| Crystal | Symmetry | System | Method | Result |
|---|---|---|---|---|
| VTaO₄ | P4̄m2, No. 115 | - | DFT (PBE) | density 8.014 g/cm3; mean NN distance 1.988 angstrom; a 3.459 angstrom; length of lattice vector c 5.124 angstrom; mean distance between the vanadium site and the 4 closest atoms 2.008 angstrom |
| Pd2FeNiO4 | C2/m | - | DFT (PBE) | density 7.492 g/cm3; mean NN distance 1.948 angstrom; a 12.17 angstrom; cell length b 2.837 angstrom; length of lattice vector c 5.081 angstrom; cell angle beta (conventional cell) 98.55 deg |
| ScSbSeTe₂ | Cm, No. 8 | - | PBE+D3(BJ) | density 6.254 g/cm3; mean NN distance 2.876 angstrom; a 13.84 angstrom; cell length b 3.900 angstrom; length of lattice vector c 9.872 angstrom; cell angle beta (conventional cell) 93.14 deg |
| L12 Fe₃Ga | Pm3̄m, No. 221 | uniaxial strain ε = +3% along [001] | DFT (PBEsol) | density 8.378 g/cm3; mean NN distance 2.517 angstrom; shortest Ga–X distance (X in the first shell) 2.517 angstrom; longest Ga–neighbour distance in the first coordination sphere 2.571 angstrom; average strain perpendicular to the loading direction -1.206 % |